hexagonal CdHOBr (P63mc) | r2SCAN meta-GGA | crystal density 5.288 g cm⁻³ | ⟨dNN⟩ 1.763 Å | unit-cell edge length a 3.767 Å | cell parameter along the c axis 10.70 Å | Cd-site bond length averaged over the 3 nearest neighbours 2.303 Å
Al4P3As (R3m), at 6 GPa | DFT (PBEsol) | average volume per atom 19.8 Å³ per atom
tetragonal Rh2NiTi3 (P4/mmm) | DFT (PBEsol) | C33 242.9 GPa | C44 57.20 GPa | Poisson's ratio (Voigt–Reuss–Hill average) 0.389 | polycrystalline longitudinal elastic wave velocity vl 5.697 km/s | transverse acoustic velocity vT in polycrystalline form 2.431 km/s | elastic-constant Debye temperature TD 339.5 K
CsNaSeF6 (P312), +1% biaxial strain in the (0001) plane | r2SCAN meta-GGA | lowest Γ-point phonon frequency excluding acoustic modes (imaginary reported as negative) 42.35 cm⁻¹ | mean high-frequency relative permittivity 2.073 | static refractive index n(0) averaged over directions 1.440 | extraordinary minus ordinary refractive index -0.006
trigonal Ir9Fe2Cr (P-3m1) | PBEsol+SOC (remark: doubtful: it includes the strain energy of another functional's geometry) | formation energy referenced to the Pm-3m phases of FeIr3 and CrIr3 -3.462 meV atom⁻¹
SnSi3 (P3m1), at 1 GPa | DFT (PBEsol) | calculated bandgap energy 0.00 eV
orthorhombic TiW2NbC4 (Cmm2) | r2SCAN meta-GGA | intrinsic resistivity at 300 K 78.0 μΩ·cm
CsKRb2Ag4Te4 (I4mm) | MACE-MPA-0 (machine-learned potential) | G_Hill 8.98 GPa | Young's modulus E in the Hill approximation 23.06 GPa | C11 36.20 GPa | C12 12.60 GPa | C13 11.93 GPa | C33 21.14 GPa
KSbS2 (C2/c), +1.5% uniaxial strain along [010] | DFT (PBEsol) | average volume per atom 28.9 Å³ per atom
M-TaYO4 (C2/c) | PET-OMAD-S (machine-learned potential) | lowest Γ-point phonon frequency excluding acoustic modes (imaginary reported as negative) 115.3 cm⁻¹
Ti4PdAu (Cmmm) | HISS | density of states N(E) averaged over approximately EF ± 0.2 eV 0.385 states/eV per atom
monoclinic ordered InSb0.25P0.75 (Cm) | SevenNet-0 (machine-learned potential) | ΔHf -0.15 eV/atom